Simulation summary

Calculations on Zr3NbCN3 (space group Pmm2) with PBEsol (remark: without LO-TO splitting) yield a highest optical phonon frequency at Γ of 630 cm^-1.

With r²SCAN, we obtain for Al2GaNP2 (space group P3m1) (remark: without LO-TO splitting) a highest optical phonon frequency at Γ of 598 cm^-1.

With PBEsol, we obtain for Ga3InN3As (space group Cm) (remark: without LO-TO splitting) a highest optical phonon frequency at Γ of 601 cm^-1.

Calculations on CuAl2-type NiTa2 with HSE06 (remark: without LO-TO splitting) yield a highest optical phonon frequency at Γ of 352 cm^-1.